Calculated properties

Compound  Space group  Method  Electron mass (in the ab plane) [m_e]  Electron mass (along c) [m_e]
Cl6 K1 Sr1 Y1  P-31c, No. 163  r²SCAN+rVV10  3.0  11